compound & symmetry & functional & remark & magnetic moment [μB/atom] \\
\hline
Zr$_{3}$PbB$_{5}$ & P-3m1 & r²SCAN & - & 0.00 \\
SrRh & Cmcm & r²SCAN & - & 0.00 \\
Mn$_{3}$Rh$_{2}$Ir$_{2}$ & I4/mmm & r²SCAN & - & 0.00 \\
PdPtGe & I-4m2 & r²SCAN & - & 0.00 \\
Ta2VO6 & P42/mnm & r²SCAN+U & - & 0.00 \\
K$_{2}$Ca$_{7}$ & P-3m1 & r²SCAN+rVV10 & - & 0.00 \\
HfCu2Si2 & I4/mmm & MS2 & - & 0.00 \\
Fe$_{4}$Pd$_{4}$B & I4/mmm & r²SCAN & - & 1.44 \\
CaThSb$_{2}$ & R-3m & r²SCAN & - & 0.00 \\
PdAg15 & P-6m2 & r²SCAN+rVV10 & - & 0.00 \\
BaH$_{2}$S$_{4}$ & P2$_{1}$ & rev-vdW-DF2 & - & 0.00 \\
Cs$_{6}$Ag$_{3}$MnTa$_{2}$Te$_{12}$ & Fddd & r²SCAN+rVV10 & - & 0.00 \\
NdCuO$_{3}$ & Pbcm & r²SCAN & 4f moments left out & 0.00 \\
MgCd4S5 & I-4 & r²SCAN+rVV10 & - & 0.00 \\
Ni$_{3}$Co$_{2}$O$_{6}$ & C2/m & r²SCAN+U & - & 0.00 \\
magnesium pyrosulfate & P1 & r²SCAN & - & 0.00 \\
DyH$_{2}$Cl & P-3m1 & r²SCAN+rVV10 & 4f moments left out & 0.00 \\
AlPO4-31 & R-3 & HSE & - & 0.00 \\
NaAlCr4Te8 & F-43m & r²SCAN & - & 0.86 \\
Cd$_{2}$SnSF$_{4}$ & R-3m & r²SCAN & - & 0.00 \\
Y$_{11}$PdW$_{12}$O$_{48}$ & Pm & r²SCAN+U & the magnetic order is undecided & 0.12 \\
CoRh4Ge2 & P4/mmm & r²SCAN & the magnetic order is undecided & 0.00 \\
Cs8Sn7PoI8O48 & P312 & r²SCANh & - & 0.00 \\
La$_{4}$RhSn$_{4}$ & C2/m & r²SCAN & - & 0.00 \\
Ca$_{7}$Cu$_{8}$NiO$_{16}$ & Pmm2 & r²SCAN+U & - & 0.06 \\
Pt2BiSb & P-6m2 & rev-vdW-DF2 & - & 0.00 \\
arsenic & P-3m1 & r²SCAN+rVV10 & - & 0.00 \\
Zr2IrAl3 & P63/mmc & r²SCAN & - & 0.24 \\
NaAuIn$_{3}$Bi & Cmcm & r²SCAN & - & 0.00 \\
PtTi9O20 & I-4 & r²SCAN & - & 0.00 \\
Ba7Cu2Bi & Cmc21 & r²SCAN+rVV10 & - & 0.00 \\
ordered HfGa$_{0.5}$Al$_{0.5}$ & P4/mmm & r²SCAN & - & 0.00 \\